LAK on r2SCAN geometries predicts that an O atom (bonded to 1 In, 1 Ga and 2 Zn; 3.57 Å from the defect) at interstitial H (charge -1; as a hydroxyl; nearest metals Ga at 2.3 Å, Ga at 2.3 Å, Zn at 2.4 Å, Zn at 2.5 Å and In at 3.2 Å) in melt-quenched amorphous InGaZnO4 (quench rate 270 K/ps) (remark: such values missed their lab check; a learned potential made the glass; metals trap two of the electrons, and in HSE06 such forms are almost never as stable as charge +1; includes a lasting rearrangement of the glass) has a ¹⁷O quadrupole coupling C_Q (eQV_zz/h) of 1.43 MHz.